Simulation summary

r2SCAN run on non-crystalline InGaZnO4, O atom (bonded to 1 In, 1 Ga and 1 Zn; 3.54 Å from the defect) at an O vacancy holding one H (charge +1; as H on metal; the missing O was bonded to 2 In and 1 Ga; nearest metals Ga at 1.8 Å, In at 2.2 Å, In at 3.0 Å, Ga at 3.7 Å and Ga at 3.7 Å) (remark: such values missed their lab check; a learned potential made the glass) finished: quadrupole coupling C_Q of ¹⁷O = 5.74 MHz, field-gradient asymmetry η = 0.73